[r²SCAN with semicore states] reduced-density amorphous InGaZnO₄ (ρ = 5.53 g cm⁻³), O atom (bonded to 1 In and 2 Ga at 1.85 to 2.19 Å), defect-free, melt-quenched sample 1 (remark: such values missed their lab check; a learned potential made the glass): nuclear quadrupole coupling constant C_Q of ¹⁷O = 6.95 MHz
[r²SCAN on r²SCAN+rVV10 geometries] bare NiSi(010), in the setting Pnma, whose b is the shortest axis, intact adsorbed H2O2, coverage 0.89 per nm² (remark: the thin slab distorts; the surface is metastable, as it has a lower form; at best metastable, as a reacted form is lower): electron work function (EWF) with adsorbate = 4.82 eV
[harmonic transition-state theory on rev-vdW-DF2] reaction Ru(tmm)* → Ru(CH2C(CH)CH2)* + H* on Ru/Si-terminated CsCl-type RuSi(110), tmm: trimethylenemethane (remark: this method missed its lab check on barriers): base-10 logarithm of the forward reaction rate constant in s⁻¹ at 200 °C = 2.8, base-10 logarithm of the forward reaction rate constant in s⁻¹ at 300 °C = 4.6, base-10 logarithm of the forward reaction rate constant in s⁻¹ at 400 °C = 5.8, log10 of the reverse reaction rate per site in s⁻¹ at unit coverages and 300 °C = 5.7
[r²SCAN+rVV10] one Ru atom on free-standing single-layer 1H-MoS₂ with a lone substitutional Nb on one Mo position, at the saddle point for penetration through the sheet: vertical distance from the sheet midplane = 0.29 Å, Ru Bader charge = 0.26 e, μ_Ru (Hirshfeld) = 0.29 μB, total magnetic moment = 1 μB, shortest Ru–S interatomic distance = 2.25 Å, shortest Ru–Mo interatomic distance = 2.28 Å
[ωB97M-V/SMD//B3LYP-D4 with no outer waters] the aqueous equilibrium [Ni(C3H2O4)(H2O)4] + C3H2O4²⁻ ⇌ [Ni(C3H2O4)2(H2O)2]²⁻ + 2 H2O, ligand, in any protonation state: malonate (remark: this method missed its lab check; the method's mean absolute error on like measurements is 8.1 log units): log10 K_assoc at T = 25 °C = 9.8, ΔG° of reaction at 25 °C = -56.1 kJ/mol
[RPBE//r²SCAN+rVV10] otherwise clean Si(001)-2×1 under −1.5% in-plane strain, reaction SiH2Cl* → SiH2* + Cl* (decomposition of an adsorbed fragment; the group's Cl moves to a surface Si atom that is three or more bonds from its site, and its Si atom bonds to a surface Si atom that is two bonds from its site) at the two atoms of one dimer (Si-SiH2Cl and Si-Cl), 2.29 nm² surface cell (remark: not checked against measurements): best-site reaction energy to the product, among the sites sampled = -0.68 eV
[RPBE] Rh vacancy on the Rh/Si-terminated (010) surface of MnP-type RhSi, without surface reconstruction (remark: the same calculation in r2SCAN missed its lab check on pure metals' adatoms; a lower path may exist): migration energy Em for motion across [100] = 2.44 eV, sum of formation and migration energies for diffusion across [100], stoichiometric composition at 300 °C = 3.18 eV
[r²SCAN+rVV10] fluorinated β-Ga2O3(010), with 11.6 F per nm², reaction Ga* + 3 F* + 3 Zn(C2H5)2(g) → Ga vacancy + Ga(C2H5)3(g) + 3 ZnF(C2H5)(g) at a top Ga atom (originally bonded to 3 F and 2 O), 1.37 nm² cell (remark: this method missed its lab check on which materials etch; the surface is metastable, as it has a lower form): net reaction energy per atom removed = 4.22 eV